Task: estimate the DD-r²SCAN result for an In_Hf-Hᵢ pair in monoclinic HfO₂ (spin-polarized, total moment 1 μB at charge state -1 and 0 μB at charge state -2, not the lowest-energy structure but a metastable one at charge state -2) (remark: one charge is never the lowest (negative U); a lower electronic state was found; the pair isn't bound at some charges; the host also self-traps holes; such values missed their lab check).
Answer: vertical optical emission energy, defect to valence band, charge -2 before capture 5.47 eV